Computed values

compound  system  method  remark  internal electric field along the film normal (positive along the polarization) [MV/cm]
wurtzite Al0.67Sc0.33N(0001) film sandwiched between two Al(111) electrodes under short-circuit boundary conditions  8 cation planes thick, ordered alloy with zigzag chains of the rarer cation, fcc Al strained to fit the film, abrupt single-domain model, with 1/3 N removed and 1/3 O added for each outermost cation at its top interface, polarized away from the top interface  LDA on r²SCAN+rVV10 geometries  not checked against measurements  1.3